Computed values

When Co₂Na₅F₁₂ (space group #1) is calculated with r2SCAN+U, the density is 3.25 g/cm³.
We ran r²SCAN on Cs2WO4 (space group C2/m) and found that its density is 5.21 g/cm³, its energy above competing phases is -149 meV/atom and its cohesive energy is 5.33 eV/atom.